{"compound": "Bi₂₄AgSb₇Se₄₈", "space_group": "#8", "method": "r2SCAN+rVV10", "average volume per atom [Å3/atom]": 29}